Computed values

Co2PtTi (space group No. 11) | DFT-PBEsol | formation energy from the elements: -0.46 eV/atom